First-principles data

Q: What does DFT-r2SCAN give for a neutral Ga vacancy (site 3 of 3) in La2Ir3AgGa4 (P-4m2) (30-atom cell, from the pure elements)?
A: The ΔE_f is 1.58 eV.